DFT results

Task: estimate the HSEsol result for orthorhombic Sr₄STe₂Se (space group Cmmm) (remark: doubtful: it includes the strain energy of another functional's geometry).
Answer: E_mix (ref. Sr₄SSe₃ and Sr₄STe₃, both Cmmm) 41.36 meV per atom